A Crᵢ center in zinc-blende TeZn was studied in r2SCAN+rVV10 (remark: a lower state may be missing; the guest may have taken a host atom's site), where its number of unpaired electrons in the -1 charge state equals 5 and its μ_Cr in the PAW sphere at defect charge state q = -1 equals 3.60 Bohr magnetons. Within r2SCAN+rVV10, the 4H-SiC(0001̄) surface with every top C atom bearing one H, once 4.1 HCl/nm² have been adsorbed (0.98 nm² supercell) (remark: a rebuilt layer, which a real surface needn't reach; from a provisional projection; on the hexagonally stacked one of this polytype's two terraces) is found to have an average ICOHP per intact Si–C backbond prior to modification, for raised surface Si coordinated to 3 added Cl of -7.27 eV and an avg. intact Si-C back-bond ICOHP (after modification, lifted surface Si bonded to 3 added Cl) of -7.29 eV.